DFT results

[r2SCAN+rVV10] amorphous Ta₀.₅₂Zn₀.₁₉Ti₀.₁₇Ge₀.₁₂O₂.₀₇ (remark: a learned potential made the glass; this method failed its lab check; its conductivities tend to be low): AF thermal conductivity at 600 K = 0.872 W m-1 K-1
[r2SCAN+rVV10] amorphous Ga₀.₆₅Zn₀.₃₅O₁.₃₂₅ (remark: a learned potential made the glass; this method failed its lab check; its conductivities tend to be low): AF thermal conductivity at 100 K = 0.488 W m-1 K-1, AF thermal conductivity at 150 K = 0.632 W m-1 K-1, AF thermal conductivity at 200 K = 0.725 W m-1 K-1, AF thermal conductivity at 250 K = 0.788 W m-1 K-1, AF thermal conductivity at 400 K = 0.887 W m-1 K-1, AF thermal conductivity at 500 K = 0.917 W m-1 K-1
[r2SCAN+rVV10] amorphous Ge₀.₂Sb₀.₁₂Se₀.₆₈ (remark: a learned potential made the glass; this method failed its lab check; its conductivities tend to be low): AF thermal conductivity at 100 K = 0.126 W m-1 K-1, AF thermal conductivity at 150 K = 0.134 W m-1 K-1, AF thermal conductivity at 200 K = 0.138 W m-1 K-1, AF thermal conductivity at 250 K = 0.140 W m-1 K-1, AF thermal conductivity at 400 K = 0.142 W m-1 K-1, AF thermal conductivity at 500 K = 0.142 W m-1 K-1
[r2SCAN+rVV10] amorphous In64Ge30Sn6 oxide (remark: a learned potential made the glass; this method failed its lab check; its conductivities tend to be low): AF thermal conductivity at 600 K = 0.801 W m-1 K-1
[r2SCAN+rVV10] amorphous Si–B–H (44 at.% Si, 18 at.% B and 38 at.% H, 1.761 g/cc) (remark: a learned potential made the glass; the alloy has partly unmixed; this method failed its lab check; its conductivities tend to be low): AF thermal conductivity at 100 K = 0.286 W m-1 K-1, AF thermal conductivity at 150 K = 0.360 W m-1 K-1, AF thermal conductivity at 200 K = 0.404 W m-1 K-1, AF thermal conductivity at 250 K = 0.431 W m-1 K-1, AF thermal conductivity at 400 K = 0.471 W m-1 K-1, AF thermal conductivity at 500 K = 0.483 W m-1 K-1
[r2SCAN+rVV10] amorphous Ge₀.₃Ga₀.₂₅Sn₀.₂₅W₀.₂O₂.₀₇₅ (remark: a learned potential made the glass; this method failed its lab check; its conductivities tend to be low): AF thermal conductivity at 600 K = 0.632 W m-1 K-1
[r2SCAN+rVV10] amorphous As₀.₁₉Se₀.₈₁ (remark: a learned potential made the glass; this method failed its lab check; its conductivities tend to be low): AF thermal conductivity at 100 K = 0.129 W m-1 K-1, AF thermal conductivity at 150 K = 0.135 W m-1 K-1, AF thermal conductivity at 200 K = 0.138 W m-1 K-1, AF thermal conductivity at 250 K = 0.140 W m-1 K-1, AF thermal conductivity at 400 K = 0.141 W m-1 K-1, AF thermal conductivity at 500 K = 0.142 W m-1 K-1
[r2SCAN+rVV10] amorphous In₀.₇₂Mg₀.₂₈O₁.₃₆ (remark: a learned potential made the glass; this method failed its lab check; its conductivities tend to be low): AF thermal conductivity at 100 K = 0.426 W m-1 K-1, AF thermal conductivity at 150 K = 0.577 W m-1 K-1, AF thermal conductivity at 200 K = 0.684 W m-1 K-1, AF thermal conductivity at 250 K = 0.758 W m-1 K-1, AF thermal conductivity at 400 K = 0.869 W m-1 K-1, AF thermal conductivity at 500 K = 0.901 W m-1 K-1